When the product complex for the gas-phase ligand-exchange reaction Mo(CH₃)Cl₃ + Al(CH₃)₃ → Mo(CH₃)₂Cl₂ + Al(CH₃)₂Cl (2S+1 = 3) is calculated with PBE0-D3(BJ)//ωB97X-D3(BJ) (remark: not checked against measurements), the H_rel (298 K, separated reactants as zero) is -136.4 kJ mol⁻¹.

When aqueous Si-N scission with OH⁻ as the etching species (SiF₃-NHSi(CH₃)₃ cluster for SiCN) (microsolvated by 3 extra waters, 1 mol/L etchant, associative route) is calculated with PBE0-D3(BJ)/SMD//B3LYP-D4 (remark: this method missed its lab check), the G(TS4) − G(separated reactants) for Si-N cleavage at 25 °C is -18.2 kJ mol⁻¹ and the free energy of the product complex with respect to the isolated reactants at 25 °C is -77.7 kJ mol⁻¹.